Computed values

PET-OMat-S (machine-learned potential) run on Rb₃BiF₆ (space group R3), neutral rubidium vacancy defect (site 1 of 3), 30 atoms per supercell, pure elements as reference finished: defect formation energy = 4.31 eV